Simulation summary

[r2SCAN+rVV10] C14H12CoN8 (#2): hole mass 14° off [10−1] = 10 m_e, hole mass 20° off [1−11] = 21 m_e, hole effective mass at 20° from the b axis = 42 m_e
[r2SCAN+rVV10] MgBeTe2 (#122): avg. Bader charge (Mg) = 1.60 e, avg. Bader charge (Be) = 1.56 e, avg. Bader charge (Te) = -1.58 e
[r²SCAN] Pt6Cu2Al (#136): E_form = -0.42 eV/atom
[HSE06] C15H16N2S (#2): theoretical E_gap = 4.06 eV